| formula | space group | case | method | remark | result | measured |
|---|---|---|---|---|---|---|
| SrZn(SeO3)2 | P21/c | - | r²SCAN | - | density 4.30 g/cm³; energy above competing phases -3 meV/atom; cohesive energy 4.17 eV/atom | SrZn(SeO3)2 (monoclinic): density 4.35 g/cm³ (calculated from X-ray cell) |
| monoclinic LaGaSe2 (010) surface | Pm, No. 6 | - | r2SCAN+rVV10 | a learned potential puts a cut that couldn't be used 0.07 J/m² lower | semilocal electron affinity 3.91 eV; semilocal ionisation energy 4.66 eV | - |
| tetragonal Pd5PbSb (001) surface | P4/mmm, No. 123 | - | r²SCAN | - | surface energy 1.1 J/m² | - |
| orthorhombic cesium tellurate (001) surface | Pnma, No. 62 | - | r2SCAN+rVV10 | - | surface energy 0.3 J/m² | - |
| Pr2W2O9 | P21/c | - | HSE | 4f levels left out | calculated band gap 4.8 eV | - |
| trigonal BaMgO2 | P3_121, No. 152 | N interstitial (N(i)) | the study of a defect (r2SCAN, against HSE06's band edges) | - | defect's formation energy in mid-gap, under the growth that favours it 4.26 eV; interstitial's formation energy in mid-gap, from its element 3.23 eV | - |
| cubic TaGe | P2_13, No. 198 | compare: mixture | PBEsol against the same mixture relaxed again | - | energy in PBEsol above the mixture of its competing phases -27 meV per atom | - |
| tetragonal MgRuGe | P4/nmm, No. 129 | - | r²SCAN | - | calculated band gap 0.0 eV | - |
| CoIn3 | P42/mnm | (111) surface | BEEF-vdW, on RPBE's structures | - | adsorption energy of H by BEEF-vdW -0.17 eV; adsorption energy of OH by BEEF-vdW -0.30 eV; adsorption energy of H less that of OH by BEEF-vdW 0.13 eV | - |
| orthorhombic K2ZnGeO4 | Pca2_1, No. 29 | - | HSE | - | net moment 0.0 μB per atom | - |
| monoclinic Na2MgSiO4 (010) surface | Pc, No. 7 | - | r²SCAN | - | ionization potential 5.1 eV | - |
| monoclinic Sc8Si7O24(PO4) | Cm, No. 8 | - | GGA-PBEsol | - | net moment 0.0 μB per atom | - |
| monoclinic K2SnSe2 | P2_1/c, No. 14 | - | HSE | - | calculated least direct gap 1.71 eV; calculated band gap with spin-orbit coupling 1.69 eV | - |
| tetragonal NaInSe2 (110) surface | I-42d, No. 122 | - | r²SCAN | - | adsorption energy of whole CH4 in r2SCAN -0.14 eV | - |
| SmPd3S4 | Pm-3n | (211) surface | r²SCAN | - | adsorption energy of whole CH4 in r2SCAN -0.29 eV | - |
| orthorhombic SrPtIn4 (112) surface | Cmcm, No. 63 | - | r²SCAN | - | work function 3.8 eV | - |
| monoclinic CaSi7N10 | Pc, No. 7 | - | r²SCAN | - | bulk modulus 165 GPa | - |
| Sr4Al6MoO16 | I-4m2 | - | r²SCAN | - | net moment 0.0 μB per atom | - |
| rhombohedral GeMoO2 | R-3m, No. 166 | - | vdW-DF-cx | - | volume 12 Å³ per atom | - |
| RaMn2As2 | I4/mmm | - | r²SCAN | - | largest atomic moment 3.97 μB; magnetisation 0.00 T; lead of parallel spins over the best other order -432 meV per magnetic atom | - |
| hexagonal LaVGe3 (21-30) surface | P6_3/mmc, No. 194 | - | GGA-PBEsol | - | work function 4.2 eV | - |
| rhombohedral ZnAlAsSe | R3m, No. 160 | - | DD-r2SCANH with spin-orbit coupling | - | excess of the least direct gap over the band gap by DD-r2SCANH 0.00 eV | - |
| monoclinic AgHgBr3 (001) surface | C2/m, No. 12 | - | r2SCAN+D4 | - | ionization potential 6.7 eV | - |
| orthorhombic Sm3GaS6 (110) surface | Pnnm, No. 58 | - | r²SCAN | may be polar | surface energy 0.8 J/m² | - |